DFT results

Task: estimate the HISS result for cubic AlGaZn (space group F-43m) (remark: without LO-TO splitting).
Answer: highest phonon wavenumber at q = 0 (without LO–TO splitting) 229 1/cm